Calculated properties

When NiPt$_{3}$Al (Cmcm, no. 63) is calculated with r²SCAN, the magnetic moment per atom is 0.24 μ_B/atom.
We ran r²SCAN on UV$_{2}$Al$_{20}$ (Fd$\bar{3}$m, no. 227) and found that its magnetic moment per atom is 0.00 μ_B/atom.
When Mn$_{3}$RhP$_{2}$ (Pmc2$_{1}$, no. 26) is calculated with r²SCAN, the magnetic moment per atom is 0.72 μ_B/atom.
We ran r2SCAN+U on Li$_{4}$FeRhO$_{6}$ (C2, no. 5) and found that its magnetic moment per atom is 0.25 μ_B/atom.
When Ce$_{2}$ONS (P3m1, no. 156) is calculated with r²SCAN, the magnetic moment per atom is 0.20 μ_B/atom.
We ran r2SCAN+U on K$_{2}$CuPt$_{2}$O$_{6}$ (C2/m, no. 12) and found that its magnetic moment per atom is 0.09 μ_B/atom.
When Cu$_{2}$NpBr$_{6}$ (P2$_{1}$/c, no. 14) is calculated with r2SCAN+rVV10, the magnetic moment per atom is 0.00 μ_B/atom.
When Sr$_{2}$Fe$_{2}$Si$_{2}$C (C2/m, no. 12) is calculated with r²SCAN, the magnetic moment per atom is 0.00 μ_B/atom.